{"compound": "monoclinic Li₂NiO₃", "space_group": "C2/m", "system": "metal: Li", "method": "r²SCAN+U", "reduction limit against Li [V]": 2.52, "capacity for Li of the first step of reduction [mAh/g]": 445, "oxidation limit against Li [V]": 3.55, "capacity for Li of the first step of oxidation [mAh/g]": 333}
{"compound": "trigonal TbErCl₆", "space_group": "P3̄", "system": "metal: Li", "method": "r2SCAN", "reduction limit against Li [V]": 0.74, "capacity for Li of the first step of reduction [mAh/g]": 75}
{"compound": "rhombohedral Cs₃TlF₆", "space_group": "R3̄c", "system": "metal: Li", "method": "r2SCAN", "reduction limit against Li [V]": 3.58, "capacity for Li of the first step of reduction [mAh/g]": 75}
{"compound": "PaTaO5", "space_group": "C2/c", "system": "metal: Li", "method": "r²SCAN+rVV10", "reduction limit against Li [V]": 2.14, "capacity for Li of the first step of reduction [mAh/g]": 19}